Q: What does r2SCAN, Reuss's bound at 300 K give for NiSn(BO3)2 (R-3)?
A: The r2SCAN Reuss-averaged bulk modulus at room temperature is 163.1 GPa.

Q: What does r2SCAN+rVV10 give for the (1 0 3) surface of Magnéli phase V6O11?
A: The surface energy is 1.16 J m⁻².

Task: estimate the HSE06 result for Hf2Ba3O7 (I4/mmm).
Answer: theoretical energy band gap 5.19 eV

Q: What does HSE06 give for ZnHgMg2S4 (I-42m)?
A: The volume per atom is 22.7 Å³/atom.

Q: What does Meep, on r2SCAN give for NiAs-type SnCu?
A: The extinction ratio of the wire-grid polariser at a wavelength of 193 nm is 8.8 dB and the optical transmission through the wire-grid polarizer (WGP) at 193 nm is 26 %.

Q: What does r²SCAN give for Y5Ge3C (P6_3/mcm)?
A: The calculated density is 5.52 g/cm^3, the decomposition energy ΔE_d (compound minus competing phases) is 34 meV per atom, the cohesive energy is 5.29 eV per atom and the DOS at E_F is 0.70 per eV per atom.

Q: What does r²SCAN give for Ir2CaO6 (P-31m)?
A: The calculated density is 7.46 g/cm^3, the decomposition energy ΔE_d (compound minus competing phases) is 15 meV per atom and the cohesive energy is 5.11 eV per atom.

Q: What does r²SCAN give for Mg3NF3 (Pm-3m)?
A: The E_f is -2.81 eV per atom.

Task: estimate the r²SCAN result for monoclinic TaInO4.
Answer: calculated density 8.23 g/cm^3, decomposition energy ΔE_d (compound minus competing phases) -58 meV per atom and cohesive energy 6.25 eV per atom

Task: estimate the HSE06 result for FeLi4SbTe2O12 (P1).
Answer: theoretical energy band gap 3.39 eV

Q: What does r²SCAN give for RuAs4 (P2_1/c)?
A: The calculated density is 6.90 g/cm^3, the decomposition energy ΔE_d (compound minus competing phases) is 23 meV per atom and the cohesive energy is 3.79 eV per atom.

Q: What does r2SCAN+rVV10 give for PdIn3Sn4 (I4/mmm)?
A: The calculated density is 7.99 g/cm^3, the decomposition energy ΔE_d (compound minus competing phases) is 262 meV per atom, the cohesive energy is 3.21 eV per atom and the DOS at E_F is 0.39 per eV per atom.

Task: estimate the r²SCAN result for MnP-type RhAs.
Answer: r2SCAN electron-phonon resistivity at room temperature in the lowest-resistivity direction, including any SOC correction 40.69 uOhm cm

Task: estimate the full matrix elements in PBEsol, on HSE06's bands result for chalcopyrite ZnGeP2 (I-42d) (carriers: holes).
Answer: mobility of holes computed using the full matrix elements 480 cm²/Vs

Task: estimate the r²SCAN result for the (100) surface of Zr3TlN (Pm-3m).
Answer: surface energy 1.40 J m⁻²

Q: What does r2SCAN+rVV10 give for NdTa3O9 (P21/m)?
A: The shear modulus of elasticity is 113 GPa and the tensile modulus is 289 GPa.

Q: What does AMSET without the carriers' screening of phonons (r2SCAN's bands fitted to HSE06's, without spin-orbit coupling) give for Ba3SbBO3 (P6_3/mmc) (temperature: 900, bands: hse06, carriers: holes, doping: 19)?
A: The hole mobility at 900 K (AMSET) is 2 cm²/Vs, the hole drift mobility along the second-best axis at T = 900 K from AMSET is 0.0 cm²/Vs, the polar optical phonon (POP) fraction of intrinsic hole scattering at 900 K is 96 %, the hole POP scattering rate at 900 K (undoped crystal) is 839.3 per ps, the μ_h (p = 10¹⁹ cm⁻³, 900 K, AMSET) is 2 cm²/Vs and the AMSET electrical conductivity at 900 K for a hole concentration of 10¹⁹ cm⁻³ is 3 S/cm.

Q: What does HSE06 give for Li2CN2 (I4/mmm)?
A: The net magnetization is 0.00 μ_B/atom.

Q: What does Meep, on r2SCAN+rVV10 give for HgPd2Te3 (P-3m1)?
A: The extinction ratio of the wire-grid polariser at a wavelength of 365 nm is 16.6 dB and the optical transmission through the wire-grid polarizer (WGP) at 365 nm is 61 %.

Task: estimate the r²SCAN result for PdMg6 (Cmcm).
Answer: calculated density 2.91 g/cm^3, decomposition energy ΔE_d (compound minus competing phases) 6 meV per atom, cohesive energy 2.30 eV per atom and DOS at E_F 0.35 per eV per atom

Q: What does r²SCAN give for HfCu2 (Imma)?
A: The bulk elastic modulus is 141 GPa.

Task: estimate the r²SCAN result for Ru (Fm-3m).
Answer: net magnetization 0.00 μ_B/atom

Q: What does AMSET without the carriers' screening of phonons (r2SCAN's bands fitted to HSE06's, with spin-orbit coupling) give for GaAlAsP (R3m) (temperature: 600, bands: hse06, carriers: holes, doping: 19)?
A: The p-type Seebeck coefficient S (10¹⁹ cm⁻³, 600 K, AMSET) is 332 μV/K, the AMSET power factor S²σ at optimal hole doping at 600 K is 21.9 μW/(cm K²), the AMSET best-axis power factor S²σ at optimal hole doping at 600 K is 26.8 μW/(cm K²), the ratio of the maximum p-type power factor along the best axis to the worst-axis power factor at the same carrier concentration (AMSET, 600 K) is 2.3 and the ZT_max (p-type, T = 600 K, κ_ph assumed) is 0.62.

Q: What does strained cells' stresses (r2SCAN+rVV10) give for AlRb6Sb3 (P2_1/m) (temperature: 300, carriers: electrons, doping: 19)?
A: The longitudinal modulus used as AMSET input is 27 GPa.

Task: estimate the r²SCAN result for Ir6Ca5O18 (Im-3).
Answer: calculated density 7.22 g/cm^3, decomposition energy ΔE_d (compound minus competing phases) 229 meV per atom, cohesive energy 5.15 eV per atom and DOS at E_F 0.07 per eV per atom

Task: estimate the r2SCAN+rVV10 result for InPt2Te3 (P-3m1).
Answer: net magnetization 0.00 μ_B/atom

Task: estimate the r²SCAN result for FeMnSi (P-3m1).
Answer: volume per atom 11.9 Å³/atom

Task: estimate the r²SCAN result for MnBe3 (P4/mmm).
Answer: highest magnetic moment on any atom 1.74 Bohr magnetons, magnetization 0.00 T, magnitude of the spin polarisation of the Fermi-level density of states 0.00 % and energy gain of the FM state over the most stable alternative spin configuration -15 meV per magnetic atom

Task: estimate the r²SCAN result for NbZr3C4 (Pm-3m).
Answer: signed spin polarisation of the current (majority +, minority −) 0.00 %, minimum plasma frequency over all directions 4.85 eV, largest principal plasma frequency 4.85 eV, ρ_0λ 15.4 10⁻¹⁶ Ω m², resistivity–mean free path product along the most favorable axis 15.4 10⁻¹⁶ Ω m² and resistivity times electron mean free path along the axis where the product is largest 15.4 10⁻¹⁶ Ω m²

Task: estimate the r²SCAN result for the (0 0 1) surface of CsAsF4 (P2_1).
Answer: surface energy 0.08 J m⁻²

Task: estimate the r²SCAN result for GaCaP (Pna2_1).
Answer: theoretical energy band gap 0.10 eV

Task: estimate the r2SCAN+rVV10 result for Sr3AsP2 (P-62m).
Answer: volume per atom 29.0 Å³/atom